DFT results

a 2-atom Al cluster on bare CoSi2(111), ending in a Si-Co-Si trilayer, lowest flat-lying form / r²SCAN+rVV10 / shortest Al-Al distance in the cluster: 2.59 Å / min. distance to a surface cobalt atom: 2.40 Å / Bader charge transfer from the cluster to the support (positive when the cluster loses electrons): 2.37 e / sum of the Hirshfeld spin moments of the cluster atoms: 0.0 μB / binding energy of the cluster to the surface, relative to the free cluster in the same frozen geometry (positive if bound): 6.37 eV